Calculations on a neutral Hf vacancy (site 3 of 3) in VZr2Hf3N6 (P4mm) (48-atom cell) with PBEsol+DMFT (remark: not the ground state) yield a largest screened d-shell local moment in the paramagnetic phase of 2.407 μB and a max. instantaneous d moment of 2.689 μB. Calculations on Fe substituting for Cd in chalcopyrite CdGeAs2 (I-42d) (1 in 8) with PBEsol+DMFT yield a largest screened d-shell local moment in the paramagnetic phase of 3.810 μB and a max. instantaneous d moment of 3.865 μB.